{"compound": "monoclinic HfO5W", "space_group": "Cm, no. 8", "method": "DFT-r2SCAN", "formation energy from the elements [eV/atom]": -2.87}